DFT results

the gas-phase ion-pair formation e⁻ + IrCl(CO)3 → Ir(CO)3⁺ + Cl⁻ + e⁻ | CCSD(T)//ωB97X-D3(BJ) (remark: not checked against measurements) | thermochemical threshold energy at 0 K: 8.09 eV
Ru (P63/mmc), dissolved Si | optB86b-vdW on r2SCAN geometries (remark: the same calculation in r2SCAN missed its lab check on differences between solutes) | equilibrium activation energy of diffusion by vacancies, from its most stable site: 4.34 eV